Calculated properties

1. cubic mercury difluoride, lattice fixed to that of CdF2: GW (G0W0 from PBE) theoretical energy band gap 2.71 eV
2. orthorhombic gallium orthovanadate (GaVO4) in Cmmm, under 5 GPa: PBE theoretical energy band gap 0.37 eV